[DFT (r2SCAN)] CoRhGe [No. 129]: elastic constant (C11) = 232 GPa, elastic constant (C12) = 207 GPa, elastic constant (C13) = 147 GPa, elastic constant (C33) = 312 GPa, elastic constant (C44) = 63.8 GPa, elastic constant (C66) = 125 GPa
[DFT (r2SCAN)] Na₃Li₂AlSi₂O₈ [No. 64]: energy above hull = 4 meV/atom, cohesive energy = 5.32 eV/atom, density = 2.68 g/cm³ [measured: density = 2.666 g/cm³ (orthorhombic, powder, X-ray density)]
[DFT (r2SCAN)] CaLaAu3 [Cmcm]: colour CIELAB (L*) = 77, colour CIELAB (a*) = 1, colour CIELAB (b*) = 7, colour CIELAB (C*) = 7
[r2SCAN+rVV10] BaSeS [Cccm]: electron density of states mass = 0.85 m_e, effective density of conduction states at 300 K = 2e+19 per cm³, distance to the next conduction band = 0.12 eV, hole mass = 0.75 m_e, hole density of states mass = 1.3 m_e, effective density of valence states at 300 K = 3.9e+19 per cm³
[DFT (r2SCAN)] MgIn [No. 123]: mean Bader charge (Mg) = 1.42 e, mean Bader charge (In) = -1.42 e
[r2SCAN+rVV10] C₆H₁₆In₂N₂Se₅ [No. 15]: hole mass (at 5° from [101]) = 4.8 m_e, hole mass (along [10−1]) = 7.0 m_e, hole mass (along b) = 16 m_e
[r2SCAN+U] Pr₂NiCoO₆ [No. 148]: net moment without 4f moments = 3 μB per formula unit, magnetisation without 4f moments = 0.31 T
[r2SCAN+rVV10] Rb₆SeI₂Cl₂ [No. 12]: nearest neighbours (Rb–Se) = 3.25 Å, nearest neighbours (Rb–Cl) = 3.26 Å, nearest neighbours (Rb–I) = 3.66 Å
[DFT (r2SCAN)] Zr4InGe [P4/mcc]: resistivity times mean free path along worst axis = 19.4 ×10⁻¹⁶ Ω m²
[DFT (r2SCAN)] VPdSi [No. 62]: plasma frequency = 0.82 eV, rms Fermi velocity = 2.11 ×10⁵ m/s, resistivity times mean free path = 171 ×10⁻¹⁶ Ω m², lowest plasma frequency = 0.72 eV, highest plasma frequency = 0.97 eV, resistivity times mean free path along best axis = 139 ×10⁻¹⁶ Ω m²
[r2SCAN+rVV10] Au3Sn2Bi2 [C2/m]: absorption of a small sphere in water (400 to 700 nm) = 12 μm²/μm³, absorption of a small sphere in water (700 to 1350 nm) = 2.6 μm²/μm³
[r2SCAN+U] K₃FeV₂O₈ [No. 164]: net moment = 0.36 μB per atom
[DFT (r2SCAN)] Pd6Au2BP [R-3]: states at the Fermi level = 0.29 per eV per atom
[DFT (r2SCAN)] CaMg₅Pd₂ [No. 71]: field gradient Vzz (Ca) = 3.00 ×10²¹ V/m², field gradient's asymmetry (Ca) = 0.07, quadrupole coupling size (Ca) = 2.96 MHz, highest NQR line (Ca) = 0.634 MHz, field gradient Vzz (Pd) = -1.80 ×10²¹ V/m², field gradient's asymmetry (Pd) = 0.36
[DFT (r2SCAN)] Ta2RhAu [Pmmm]: shear modulus = 84.5 GPa, Young's modulus = 226 GPa, Poisson ratio = 0.34, density = 16.8 g/cm³, hydrostatic bulk modulus = 234 GPa, universal anisotropy index = 3.4
[r2SCAN shifted to the HSE06 gap] Ca₂Sn₃O₈ [No. 12]: refractive index at 589 nm (perpendicular to the bc plane) = 1.82, refractive index at 589 nm (along c) = 1.86, refractive index at 589 nm (along b) = 1.87
[DFT (r2SCAN)] Na₅YbNbP₄ [No. 9]: electrons per atom (filled shells, Yb 5d) = 1.7, electrons per atom (filled shells, Yb 4f) = 13.8, band centre from the valence band top (filled shells, Yb 4f) = -0.08 eV, electrons per atom (filled shells, Nb 4d) = 4.2, electrons per atom (filled shells, P 3p) = 4.2, band centre from the valence band top (filled shells, P 3p) = -2.67 eV
[DFT (r2SCAN)] TaReSi [No. 189]: absorption of a small sphere in water (400 to 700 nm) = 7.7 μm²/μm³, absorption of a small sphere in water (700 to 1350 nm) = 5.4 μm²/μm³
[DFT (r2SCAN)] Ta₂Se₃ [No. 11]: electrons per atom (filled shells, Ta 5d) = 4.0, band centre from the Fermi level (filled shells, Ta 5d) = -3.06 eV, electrons per atom (filled shells, Se 4p) = 4.4, band centre from the Fermi level (filled shells, Se 4p) = -4.23 eV
[r2SCAN+rVV10] C₂₁H₁₂ClN₃O [No. 2]: hole mass (at 2° from a) = 7.9 m_e, hole mass (at 16° from the normal to the ab plane) = 40 m_e
[DFT (r2SCAN)] LaNi₂Ga₃ [No. 63]: colour CIELAB (L*) = 78, colour CIELAB (a*) = -2, colour CIELAB (b*) = 4, colour CIELAB (C*) = 5
[r2SCAN+U] Ba4PuNb3O12 [Im-3m]: states at the Fermi level = 0.14 per eV per atom
[DFT (r2SCAN)] Ca₂W₂N₅ [No. 12]: colour CIELAB (L*) = 56, colour CIELAB (a*) = 7, colour CIELAB (b*) = -1, colour CIELAB (C*) = 7
[r2SCAN+rVV10] Fr₂ScTe₃ [No. 63]: mean Bader charge (Fr) = 0.77 e, mean Bader charge (Sc) = 1.64 e, mean Bader charge (Te) = -1.06 e
[DFT (r2SCAN)] La₂NiPdSi₄ [No. 38]: interband ε2 (3 eV) = 12, interband ε2 (5 eV) = 8.8
[r2SCAN shifted to the HSE06 gap] Na₂PtH₄ [No. 139]: refractive index at long wavelengths = 1.89, electronic permittivity = 3.59, refractive index at 589 nm = 1.97, birefringence at long wavelengths = 0.003, birefringence at 589 nm = 0.051, Abbe number = 14
[DFT (r2SCAN)] V₄GaGeN₂ [No. 187]: mean Bader basin volume (V) = 9.4 Å³, mean Bader basin volume (Ga) = 18.5 Å³, mean Bader basin volume (Ge) = 18.6 Å³, mean Bader basin volume (N) = 9.9 Å³
[hybrid DFT (HSE06)] Na₂RuOsO₆ [No. 14]: calculated least direct gap = 0.93 eV
[DFT (r2SCAN)] Ba3Au3Zn2 [Cmcm]: permittivity at 633 nm (ε1) = -8.3, permittivity at 633 nm (ε2) = 12
[DFT (r2SCAN)] Rb₃Na₂ScF₉ [No. 164]: quadrupole coupling size (Sc) = 0.985 MHz, highest NQR line (Sc) = 0.211 MHz
[DFT (r2SCAN)] Zn₃Al₄ [No. 191]: width of hyperbolic range = 0.00 eV, mean interband ε2 from 800 to 2500 nm = 98
[r2SCAN+rVV10] Ca4YSe5 [I4/m]: mean Bader charge (Ca) = 1.46 e, mean Bader charge (Y) = 1.85 e, mean Bader charge (Se) = -1.53 e